formula & space group & system & functional & wavenumber of the lowest-lying optical phonon at the Brillouin zone centre (negative if imaginary) [1/cm] \\
\hline
WC-type TaAs & - & (0001) in-plane biaxial strain of +1.5% & PBE & 233.9 \\
RuTiO₄ & P4̄2₁m, no. 113 & uniaxial strain ε = +0.5% along [001] & SevenNet-0 (machine-learned potential) & 102.5 \\
SnPb₆Se₇ & R3̄, no. 148 & - & SevenNet-0 (machine-learned potential) & 18.08 \\
SnHfO₄ & Cmmm, no. 65 & - & PBE & 117.2 \\